Simulation summary

1. Mo(321): C₂H₆* → 2 CH₃*: r2SCAN+rVV10//rev-vdW-DF2 (remark: not checked against measurements) reaction energy at infinite separation of the adsorbed species -1.25 eV
2. breithauptite (nickel monoantimonide), (10-11) top surface, current along [-12-10], single crystal with fully diffuse surfaces: r2SCAN + a Boltzmann size-effect model (remark: not checked against measurements; its bulk resistivity comes from a calculation that missed its lab check) electrical resistivity as a 5 nm thin film at 295 K 17.6 micro-ohm cm, electrical resistivity as a 10 nm thin film at 295 K 12.9 micro-ohm cm, electrical resistivity as a 20 nm thin film at 295 K 10.3 micro-ohm cm
3. polar o-ZrO₂ with 25% of the cations replaced by Sn, stress-free, one quasi-random Zr24Sn8O64 cell, single domain, axis 1 the long one and 3 along the polarization as counted from fluorite: r²SCAN (remark: not checked against measurements; uncertain, as one strain is very soft) piezoelectric coefficient d33 -12.6 pm/V, piezoelectric coefficient d31 -50.9 pm/V, piezoelectric coefficient d32 3.7 pm/V, piezoelectric coefficient d15 -25.0 pm/V, piezoelectric coefficient d24 3.8 pm/V
4. the reaction CH3CH(CH3)N* + O* → CH3C(CH3)N* + OH* on Ni(111): RPBE//rev-vdW-DF2 (remark: not checked against measurements) reaction energy at infinite separation of the adsorbed species 0.27 eV
5. fragmentation of gaseous VI₃⁺ to VI₂⁺ and a neutral I atom: ωB97M-V//ωB97X-D3(BJ) (remark: not checked against measurements; includes a large, rough spin-orbit shift; unsure, as CCSD(T) disagrees) energy of dissociation at 0 K 1.79 eV
6. the 180° domain wall on (10-10) in wurtzite MgTe, the zigzag inversion boundary IDB*, at +3% biaxial strain across the polar axis: HSE06 on r2SCAN+rVV10 geometries (remark: not checked against measurements; small changes of the gap are unreliable) calculated band gap Eg (of a single domain, on the supercell's k-mesh) 2.94 eV, calculated band gap Eg (with the walls, on the supercell's k-mesh) 2.92 eV, VBM shift relative to a single domain 0.03 eV, CBO relative to a single domain 0.00 eV
7. amorphous form of InGaZnO₄, Zn atom (bonded to 4 O; 2.85 Å from the defect) at an O vacancy (charge +2; the missing O was bonded to 1 Ga and 2 Zn; nearest metals Zn at 2.6 Å, Zn at 2.8 Å, Zn at 2.9 Å, Ga at 2.9 Å and Ga at 3.5 Å): r²SCAN (remark: not checked against measurements; a learned potential made the glass; without the cell's charged background, about 0.2 eV higher per unit of positive charge; with the core hole its sign may differ) initial-state ΔBE(Zn 1s) vs. the Zn mean in the defect-free film 0.05 eV, change in the atom's initial-state Zn 1s binding energy on introducing the defect 0.21 eV
8. gas-phase reaction [InCl2(OEt)]2 → 2 InCl2(OEt): r2SCAN-D4//PBE0-D3(BJ) (remark: not checked against measurements) ΔH_298K of dissociation 236.6 kJ mol⁻¹
9. the gas-phase oxidative addition RhH(CO)3 + H2 → RhH3(CO)3: ωB97M-V//ωB97X-D3(BJ) Eckart tunnelling correction κ for the highest-energy TS at 100 °C 1, Eckart tunnelling correction κ for the highest-energy TS at 200 °C 1, Eckart tunnelling correction κ for the highest-energy TS at 300 °C 1, Eckart tunnelling correction κ for the highest-energy TS at 400 °C 1
10. decomposition SiI₂* → SiI* + I* over MnP-structured RhSi (011), Si termination, axes b < a < c: optB88-vdW//rev-vdW-DF2 (remark: the same calculation in rev-vdW-DF2 missed its lab check) transition-state energy relative to the adsorbed reactant 0.33 eV, apparent activation barrier, referenced to the gas-phase reactant -2.65 eV
11. polar orthorhombic (Pca21) ZrO2 with Mg on 3.12% of the cation sites and compensating vacancies on 1.56% of the O sites, clamped to the polar phase's (111) plane at -1% biaxial strain, in its own lowest orientation, one quasi-random Zr31MgO63 cell: HSE06 on r2SCAN+rVV10 geometries (remark: not checked against measurements) calculated band gap Eg (counting any defect levels) 5.15 eV
12. GaN(10-10) fully covered with Ga-NH₂ and N-H groups (one NH₂ per top Ga, one H per top N), surface Ga atom (bonded to 4 N; 1.7 Å below the surface's top heavy atom; one of 6 alike): PBEsol ΔSCF on r2SCAN+rVV10 geometries (remark: its lab check passed, but had no case like this; its calibration, in a metal, may not carry over) Ga 2p3/2 photoelectron peak position on a vacuum-referenced binding-energy scale calibrated with one experimental line 1120.92 eV
13. bond-breaking step that turns adsorbed HN(CH₃)₂ into adsorbed N(CH₃)₂ plus hydrogen adatom on Ni/Si-terminated NiSi(111): rev-vdW-DF2 N-H separation at the saddle point for the dissociating bond 1.52 Å, abs(ν_imag) at the TS, rigid slab 1098 cm-1, q_ads(TS), net Bader charge -0.65 e, ZPE correction to the forward barrier -0.23 eV
14. bixbyite yttrium sesquioxide, complex of an O interstitial and an O interstitial, in its lowest form at each charge: r²SCAN (remark: not checked against measurements) E(0/−2) - E_VBM 1.08 eV, d(ET − EV)/dp, 0/-2 level 11 meV/GPa, d[EC − ε(0/-2)]/dP 17 meV/GPa
15. amorphous multicomponent oxide with In, Ga and Zn cations in a mole ratio of 1:4:1, Ga atom (neighbours O at 1.87, 1.88, 1.97 and 2.00 Å; nearest metal Ga at 2.94 Å; 4.05 Å from the defect) with the most spin in its sphere at an O vacancy holding one H (charge 0; as H on metal; the missing O was bonded to 1 In, 2 Ga and 1 Zn; nearest metals Ga at 1.8 Å, Zn at 2.1 Å, In at 2.3 Å, Ga at 2.5 Å and Ga at 3.5 Å): LAK on r2SCAN geometries (remark: not checked against measurements; a learned potential made the glass; it may ionize in a larger cell; the isotropic part lacks core polarization; this form is never the stable one in HSE06) ⁶⁹Ga isotropic HFC constant 2580 MHz, principal ⁶⁹Ga hyperfine coupling constant of smallest magnitude 2519 MHz, ⁶⁹Ga hyperfine principal value (intermediate in magnitude) 2523 MHz, ⁶⁹Ga hyperfine coupling Azz (largest-magnitude principal value) 2698 MHz
16. the gas-phase dissociative ionization e⁻ + GaF(OH) → GaF + OH⁺ + 2 e⁻: B2GP-PLYP-D3(BJ)//ωB97X-D3(BJ) (remark: not checked against measurements) thermodynamic energy threshold E_thr at 0 K 14.86 eV
17. La₂Ni₅B₄ [C2/m], r2SCAN structure, axes b < c < a: r²SCAN constant-mean-free-path ρλ (harmonic mean over the three principal axes) 20.4 ×10⁻¹⁶ Ω m²
18. gaseous NbEtF4⁺, doublet, cation of: ethyltetrafluoroniobium: ωB97X-D3(BJ) zero point energy (ZPE) 1.976 eV
19. amorphous multicomponent oxide with In, Ga and Zn cations in a mole ratio of 1:1:2, O atom (neighbours Ga at 1.95 Å (which has 4 O), In at 2.08 Å (6 O), In at 2.12 Å (5 O), Zn at 2.43 Å (4 O); 2.47 Å from the defect) at interstitial H (charge -1; as H on metal; nearest metals Zn at 1.7 Å, Ga at 1.7 Å, Zn at 2.9 Å, Zn at 3.0 Å and In at 3.3 Å): r²SCAN (remark: such values missed their lab check; a learned potential made the glass; usually not the lowest form at this charge; includes a lasting rearrangement of the glass) nuclear quadrupole coupling constant C_Q of ¹⁷O 3.28 MHz, ηQ 0.49
20. amorphous Ta₂O₅ with 4.7×10¹⁴ OH/cm², reaction EtOH → OEt* + H* (by O-H scission; EtOH = ethanol), 1.27 nm² cell: ωB97M-V//r2SCAN+rVV10 (remark: r2SCAN+rVV10 missed its lab check on barriers; a lower path may exist; one patch of a glass that a learned potential made; the slab has a lower form) ΔE‡ (from the adsorbed state) 0.88 eV, ETS relative to the separated reactants -0.37 eV
21. 4H-carborundum, complex of a Si vacancy and a C vacancy, 4H polytype, charge -3, spin 1/2, on the hexagonal site of C and the quasi-cubic site of Si, about Cs symmetry, nucleus: Si with 3 C at 1.87 to 1.90 Å, with the most spin: PBEsol on HSE06 geometries net unpaired spin inside the atomic Voronoi polyhedron 0.325 electrons
22. SiFI₃ adsorbate on NbSi₂(10-12), Si-terminated: rev-vdW-DF2 (remark: this method missed its lab check) E_ads (negative if bound) -0.76 eV, energy of formation from HF(g), SiH₄(g), HI(g) and H₂(g) -3.93 eV
23. sublimation Pr(C2H12B2N)3(s) → Pr(C2H12B2N)3(g) (C2H12B2N has SMILES [BH3-][N+]([BH3-])(C)C), chain structure, space group P21/c, 4 formula units per primitive cell: rev-vdW-DF2 (remark: this method missed its lab check on differences between like compounds; this functional's sublimation energies depend on the pseudopotentials) static sublimation energy without vibrational contributions 223.2 kJ mol⁻¹, latent heat of sublimation at 298 K, estimated by subtracting 2RT from the static energy 218.3 kJ mol⁻¹
24. gas-phase dissociation ZrF2(NMe2) → ZrF2 + NMe2: r2SCAN-D4//ωB97X-D3(BJ) (remark: not checked against measurements; a ground state's spin is unsure) bond strength (BDE, 0 K) 3.98 eV
25. IrAl [Pm-3m], Al on Ir's site paired with one Ir vacancy: GGA-PBEsol (remark: the same calculation in r2SCAN missed its lab check on diffusion in compounds) migration barrier Em 3.77 eV, Em relative to the lowest metastable minimum on the path 3.06 eV
26. dried amorphous SiO2, with strained, exposed Si and 1.4 free OH per nm², C atom (in C4H13N2Si; bonded to 3 H and N; one of 4 alike) of reacted SiH(NMe2)3 (split into C4H13N2Si (on O) and C2H6N (on Si)), coverage 0.69 per nm²: r2SCAN ΔSCF on r2SCAN+rVV10 geometries (remark: its lab check passed, but had no case like this; one small patch, and a learned potential made the glass; the surface is metastable, as it has a lower form; other products may be lower) BE(C 1s) relative to E_vac of the surface prior to adsorption (single-line experimental calibration) 291.32 eV
27. Ru₂Si [Pnma], 0.2 at.% excess Ru: RPBE + transition-state theory with r2SCAN vibrations (remark: the same calculation in r2SCAN missed its lab check on diffusion in compounds; a lower path may exist) local Arrhenius slope at 300 °C, as an activation energy, of the net-transport (not tracer) diffusivity of Si in the b direction 3.33 eV, log10 of the mass-transport (non-tracer) diffusion coefficient of Si along the b axis in cm²/s at 100 °C -46.5, log10 of the mass-transport (non-tracer) diffusion coefficient of Si along the b axis in cm²/s at 300 °C -30.8, log10 of the mass-transport (non-tracer) diffusion coefficient of Si along the b axis in cm²/s at 400 °C -26.5
28. [1-100]-tilt (11-24) symmetric grain boundary in hexagonal close-packed titanium: r²SCAN (remark: not checked against measurements) bulk cleavage energy on the grain boundary planes 4.09 J/m^2
29. magnesium monoxide (MgO) [Fm-3m], F interstitial, charge -1, no free-carrier scattering, 1e20 defects/cm³: r2SCAN + T-matrix and Boltzmann transport (remark: this method missed its lab check on dopants that give free carriers; the defect's scattering is probably a little low) average rate of phonon scattering by defects at 2 THz from bond-stiffness changes alone 540 ns⁻¹, average rate of phonon scattering by defects at 3 THz from bond-stiffness changes alone 600 ns⁻¹, average rate of phonon scattering by defects at 4 THz from bond-stiffness changes alone 310 ns⁻¹, average rate of phonon scattering by defects at 6 THz from bond-stiffness changes alone 390 ns⁻¹, average rate of phonon scattering by defects at 8 THz from bond-stiffness changes alone 160 ns⁻¹, average rate of phonon scattering by defects at 12 THz from bond-stiffness changes alone 220 ns⁻¹
30. the aqueous cleavage of the Si-N bond of Si(OH)3-N(SiH3)2 (a cluster model of silicon nitride) by F⁻, 3 further explicit waters, etchant at 1 mol/L, associative path: ωB97M-V/SMD//B3LYP-D4 (remark: this method missed its lab check; ωB97M-V's Si-N barriers are far below those from measured etch rates) gas-phase ΔEel part of the activation Gibbs energy at 25 °C -76.1 kJ mol⁻¹, continuum solvation contribution to ΔG‡ at 25 °C 78.5 kJ mol⁻¹, zero-point energy contribution to the Gibbs free energy of activation at 25 °C 9.7 kJ mol⁻¹, ΔH_therm contribution to ΔG‡(25 °C) -9.1 kJ mol⁻¹, entropic contribution (−TΔS‡) to the Gibbs free energy of activation at 25 °C 77.1 kJ mol⁻¹
31. amorphous In-Zn-O with In:Zn = 2:1, O atom (bonded to 3 In; 3.87 Å from the defect) at an O vacancy (charge +2; the missing O was bonded to 1 In and 3 Zn; nearest metals Zn at 2.0 Å, Zn at 2.0 Å, Zn at 2.3 Å, In at 2.7 Å and In at 3.3 Å): LAK on r2SCAN geometries (remark: such values missed their lab check; a learned potential made the glass) nuclear quadrupole coupling constant C_Q of ¹⁷O 3.37 MHz
32. first transition state in the aqueous oxidation of the Si-Si bond of SiH2F-SiH3 (a cluster model of silicon) by H2O2, 3 further explicit waters, etchant at 1 mol/L, multistep oxidation; at this point: Si-O forms and 2 H transfers: B3LYP-D4/C-PCM d(Si–Si) for the bond to the leaving group 2.358 Å, modulus of the imaginary frequency ωi 508 cm-1, Si···O distance for the bond being formed 1.919 Å, angle between the incoming and leaving groups at the reaction center 92 deg